formula & symmetry & case & functional & remark & electron work function [eV] \\
\hline
VSe5 & Cmcm & sheet, 2 layers & MS-B86bl & doubtful & 4.36 \\
monoclinic Ga$_{7}$Al$_{3}$ & C2/m & (110) slab, 7.7-Å-thick slab & PBEsol & - & 4.43 \\
orthorhombic CaPdIn$_{2}$ & Cmcm & (001) slab, 15.5-Å-thick slab & vdW-DF2 & - & 4.01 \\
orthorhombic Pd$_{6}$Ag$_{5}$Bi & Cmmm & (010) slab, 18.7-Å-thick slab & r²SCAN+rVV10 & - & 4.68 \\
CaPd2Sn & Pna21 & (100) surface, 7.5 Å film & LDA & - & 3.24 \\
La$_{2}$SnSe$_{5}$ & - & (100)-oriented film, around 12 Å in thickness, indices relative to the ordered structure's axes & PBEsol & doubtful & 5.25 \\
Ru2Rh2NiAl5 & - & (110) film, about 8 Å thick, with Pt for the outermost Ru & vdW-DF3-opt1 & - & 5.07 \\
ZrSeTe & - & nanosheet & rev-vdW-DF2 & - & 5.05 \\
In$_{2}$Si$_{2}$P$_{3}$Br$_{3}$ & - & Cd substitutional on In in a sheet, 25% Cd-doped & HLE16 & doubtful & 7.03 \\
V4AuAsN2 & P-6m2 & (11-20) surface, 6.0 Å film & r2SCAN & - & 4.33 \\
tetragonal Ir$_{2}$Pt & I4/mmm & (100) slab, 6.8-Å-thick slab & HSEsol+SOC & - & 5.03 \\
SrMg2Rh & R3m & (11-20) surface, 6.9 Å film & r2SCAN & - & 3.09 \\